Simulation summary

Q: What does DFT (PBEsol) give for BaHOI (P63mc) (at 1.5 GPa) (remark: without LO-TO splitting)?
A: The top zone-centre optical mode is 3576 cm-1.

Q: What does DFT-LDA give for Fe3Mn (No. 221) (remark: doubtful)?
A: The mean atomic volume is 9.9 Å³ per atom.

Task: estimate the DFT (PBEsol) result for Zn2SnSiBiAs3 (P1).
Answer: lowest zone-center optical phonon frequency (negative if imaginary) 49.95 cm-1

Q: What does r2SCAN meta-GGA give for PtPbSe (Pca21)?
A: The mean atomic volume is 22.2 Å³ per atom.

Task: estimate the r2SCAN meta-GGA result for MgCd2Te3 (P3m1).
Answer: E_form -0.73 eV per atom

Q: What does r2SCAN0 give for BeMg2ZnTe4 (P-42m)?
A: The mean atomic volume is 29.1 Å³ per atom.

Task: estimate the SCAN result for Bi2SSeTe (No. 11) (remark: doubtful: it includes the strain energy of another functional's geometry).
Answer: E_form -0.26 eV per atom

Task: estimate the DFT (PBEsol) result for LiO8 (C2).
Answer: mean atomic volume 10.3 Å³ per atom

Task: estimate the DFT (PBEsol) result for GaSc2AlN4 (Cm).
Answer: low-frequency dielectric constant 50.8

Task: estimate the DFT (PBEsol) result for Li5PS (No. 123) (uniaxial strain ε = +0.8% along [001]) (remark: without LO-TO splitting).
Answer: top zone-centre optical mode 480 cm-1

Q: What does HISS+SOC give for Au6In (No. 123) (in the unit cell of Au6Ag)?
A: The calculated band-gap energy is 0.00 eV.

Q: What does r2SCAN meta-GGA give for CsPZn (No. 194)?
A: The E_form is -0.53 eV per atom.

Task: estimate the r2SCAN meta-GGA result for HfMoSn2S8 (C2/m) (at 2 GPa).
Answer: maximum first-shell Hf–neighbour separation r_max 2.545 Å and change in cell volume -4.477 %

Q: What does MACE-MPA-0 (machine-learned potential) give for Ta2Ru3IrAl2 (P4mm)?
A: The K0 is 261 GPa.

Q: What does r2SCAN meta-GGA give for CFe2Ga (No. 12) (remark: not the ground state)?
A: The density ρ is 7.609 g/cm³, the average nearest-neighbor distance ⟨dNN⟩ is 2.094 Å, the lattice parameter a is 4.872 Å, the cell parameter along the b axis is 2.813 Å, the cell parameter along the c axis is 6.369 Å and the lattice angle β of the conventional cell is 104.7 deg.

Task: estimate the DD-RSH-CAM+SOC result for CdCl2F2Rb2 (No. 139).
Answer: calculated Eg (direct) 8.077 eV

Task: estimate the r2SCAN meta-GGA result for Ti2Ni2Cu2InAl (P-4m2).
Answer: phonon-limited in-plane resistivity ρab at 300 K 34.07 μΩ·cm, ρph(300 K) along c 38.50 μΩ·cm, electron-phonon interaction constant lambda 0.276 and electron MFP at 300 K 5.439 nm

Q: What does DFT (PBEsol) give for Ca2PdSn (No. 123)?
A: The E_form is -0.65 eV per atom.

Task: estimate the DFT (PBEsol) result for PtSbTe (Pmn21).
Answer: mean atomic volume 24.5 Å³ per atom

Q: What does r2SCAN meta-GGA give for rock-salt MgSe (+2.4% strain along [001], no Poisson relaxation)?
A: The calculated band-gap energy is 2.30 eV.
Experiment gives unstrained MgSe (zinc blende, F-43m) a band gap of 4.05 eV (300 K).

Q: What does Tersoff (force field) give for CSi3 (No. 44) ((001) biaxial strain, ε = -1.5%)?
A: The mean atomic volume is 14.2 Å³ per atom.

Task: estimate the r2SCAN meta-GGA result for AgI4Li2Na (No. 121).
Answer: mean atomic volume 36.2 Å³ per atom

Q: What does r2SCAN+D4 give for HgMgSe3Zn (No. 156) ((11-20) biaxial strain, ε = -3%)?
A: The strain energy per atom is 12.11 meV atom⁻¹ and the mean in-plane stress (negative in compression) is -2.445 GPa.

Task: estimate the rVV10 result for HfPtSSe3 (No. 156) (at 1.5 GPa).
Answer: density of states within about 0.2 eV of the Fermi energy 0.116 states/eV per atom